a-Si3N4 with an areal density of 4.3 per nm² for NH2 and 4.3 per nm² for NH, reaction N-H* + Ir(acac)3 → N-Ir(acac)2* + Hacac (Ir(acac)3 = tris(acetylacetonato)iridium), 2.33 nm² of surface per supercell by r2SCAN+rVV10 (remark: its edge-sharing tetrahedra may be unusually reactive; one patch of a glass that a learned potential made; the slab has a lower form) => length of the new Ir-N bond in the product 1.92 Å